Computed values

1. rhombohedral Sc$_{2}$CI$_{2}$ [No. 166]: HSE06+D3 magnetic moment 0.00 μ_B/atom
2. triclinic HgC$_{4}$F$_{6}$ [No. 2]: HSE06+D3 calculated smallest direct gap 5.21 eV, calculated density 3.66 g cm⁻³, E$_{hull}$ (compound itself excluded from the hull) 525 meV/atom
3. tetragonal calcium tungstate: HSE magnetic moment 0.00 μ_B/atom
4. hexagonal PtTi$_{3}$N$_{2}$ [No. 194]: r²SCAN ratio of the second-largest to the largest principal plasma energy 1, integrated solar absorptance A$_{sol}$ of an optically flat surface 37 %, daylight transmittance at a film thickness of 10 nm 25 %, localized surface plasmon resonance quality factor −ε$_{1}$/ε$_{2}$ at 633 nm 0.35, 633 nm reflectivity 59 %, difference in reflectivity between polarization directions at a wavelength of 633 nm 6 points